Sc9Ga3O2 (P-3m1)
functional: HSE03
average DOS within approximately ±0.4 eV of the Fermi level: 0.761 states/eV per atom

yttrium hexaboride (Pm-3m), point defect Ta_Y, 1 out of 4
functional: HSE06
average DOS within approximately ±0.4 eV of the Fermi level: 0.136 states/eV per atom

CrV2WN4 (P-6m2)
functional: vdW-DF-cx
average DOS within approximately ±0.4 eV of the Fermi level: 0.509 states/eV per atom

Ta5Ti3C8 (C222), point defect Mg_Ti (site 2 of 2), 1 out of 6
functional: r2SCAN
average DOS within approximately ±0.4 eV of the Fermi level: 0.261 states/eV per atom

Y2AuZn (P4/mmm), point defect Cd_Au, 1 out of 8
functional: HSEsol
average DOS within approximately ±0.4 eV of the Fermi level: 0.517 states/eV per atom

AuTlSb (Pna21), Ag substituting for Tl (site 2 of 2), 1 in 8
functional: AM05
average DOS within approximately ±0.4 eV of the Fermi level: 0.332 states/eV per atom

Hf4Zr4CN7 (Cm)
functional: PBEsol
average DOS within approximately ±0.4 eV of the Fermi level: 0.292 states/eV per atom

Mg2Au9 (P-1), neutral point defect Va_Au (site 2 of 5), 33 atoms per supercell
functional: PBEsol
average DOS within approximately ±0.4 eV of the Fermi level: 0.274 states/eV per atom

Ca3Pt2Rh2Ge4 (C2/m), point defect Si_Ge (3-fold site), 1 out of 12
functional: r2SCAN
average DOS within approximately ±0.4 eV of the Fermi level: 0.371 states/eV per atom

PtPdCu6 (P4/mmm), Ni substituting for Pd, 1 in 4
functional: r2SCAN+rVV10
average DOS within approximately ±0.4 eV of the Fermi level: 0.451 states/eV per atom

YSc3Te8 (C2)
functional: r2SCAN
average DOS within approximately ±0.4 eV of the Fermi level: 0.341 states/eV per atom
mixing enthalpy with respect to Immm ScTe2 and Immm YTe2: 8.156 meV atom⁻¹

PdRh2Se4 (Fd-3m), point defect Ru_Rh, 25% Ru-doped
functional: WC
average DOS within approximately ±0.4 eV of the Fermi level: 0.601 states/eV per atom

Ba4Ga2O (P21/m), neutral point defect Ga_i, 28 atoms per supercell
functional: r2SCAN+SOC
average DOS within approximately ±0.4 eV of the Fermi level: 0.630 states/eV per atom

Co2Pd3Ni2 (R3m)
functional: r2SCAN
average DOS within approximately ±0.4 eV of the Fermi level: 1.039 states/eV per atom
spin polarization around the Fermi energy: -70.85 %
largest atomic spin magnetic moment: 2.127 μ_B

TaNb2W2Si10 (Fmmm)
functional: PBEsol
average DOS within approximately ±0.4 eV of the Fermi level: 0.240 states/eV per atom

discandium carbide (R-3m), neutral point defect Va_Sc, 36 atoms per supercell
functional: HSE06
average DOS within approximately ±0.4 eV of the Fermi level: 0.388 states/eV per atom

Sr2CaAg2Al7 (C2/m), neutral point defect Va_Al (site 1 of 3), 36 atoms per supercell
functional: r2SCAN+D4
average DOS within approximately ±0.4 eV of the Fermi level: 0.408 states/eV per atom

SrZn4Si3 (P4/mmm), point defect Zr_Sr, 1 out of 4
functional: PBEsol
average DOS within approximately ±0.4 eV of the Fermi level: 0.288 states/eV per atom

Y2Cu4SnGe3 (C222), point defect Pt_Cu (site 3 of 3), 1 out of 12
functional: LDA
average DOS within approximately ±0.4 eV of the Fermi level: 0.325 states/eV per atom

CaV2O4 (Cmcm), point defect Ti_V, 1 out of 12
functional: r2SCAN+rVV10
average DOS within approximately ±0.4 eV of the Fermi level: 0.353 states/eV per atom
spin polarization around the Fermi energy: 86.34 %
total spin moment per cell: 22.78 μ_B
largest atomic spin magnetic moment: 1.821 μ_B

Mg2LaAs2 (P-3m1), Sr substituting for La, 1 in 9
functional: HSE06
average DOS within approximately ±0.4 eV of the Fermi level: 0.261 states/eV per atom

RuAgBi2O6 (R3)
functional: PBEsol
remark: doubtful: the moment doesn't fit the electron count, so bands are partly filled on this k-mesh
average DOS within approximately ±0.4 eV of the Fermi level: 0.495 states/eV per atom
spin polarization around the Fermi energy: -3.43 %
largest atomic spin magnetic moment: 0.317 μ_B

Nb8N (P42/mnm), C substituting for N, 1 in 4
functional: r2SCAN+SOC
average DOS within approximately ±0.4 eV of the Fermi level: 0.898 states/eV per atom

Ti7BiGa4N4 (P-6m2), middle dopant pair
functional: r2SCAN+SOC
average DOS within approximately ±0.4 eV of the Fermi level: 0.486 states/eV per atom
pair interaction energy (negative = attractive): -0.321 eV

Sc5Si2Sb (Fmmm), neutral point defect Si_Sb, 32 atoms per supercell
functional: HSE06
average DOS within approximately ±0.4 eV of the Fermi level: 0.878 states/eV per atom

ordered Mg0.5Zn0.5Rh (P4/mmm), neutral point defect Rh_Mg, 32 atoms per supercell
functional: HSE06
average DOS within approximately ±0.4 eV of the Fermi level: 0.424 states/eV per atom

Sc2TiRh5B2 (P4/mbm), point defect P_B, 1 out of 8
functional: MS-B86bl
average DOS within approximately ±0.4 eV of the Fermi level: 0.290 states/eV per atom

Cu4SnSiSe2Te4 (Cm)
functional: WC
average DOS within approximately ±0.4 eV of the Fermi level: 0.283 states/eV per atom

AgSn4Sb5 (I4/mmm), neutral point defect Va_Sb (next to 4 Ag and 2 Sn), 50 atoms per supercell
functional: r2SCAN
average DOS within approximately ±0.4 eV of the Fermi level: 0.460 states/eV per atom

ordered HfS1.25Te0.75 (Pm)
functional: HSE06+D3(BJ)
average DOS within approximately ±0.4 eV of the Fermi level: 0.072 states/eV per atom

L12 VCo3, point defect Zn_V, 1 out of 8
functional: HSE06
average DOS within approximately ±0.4 eV of the Fermi level: 0.276 states/eV per atom

BaGa4Al3 (P4/mmm), point defect Zn_Al (8-fold site), 1 out of 12
functional: HSE06
average DOS within approximately ±0.4 eV of the Fermi level: 0.245 states/eV per atom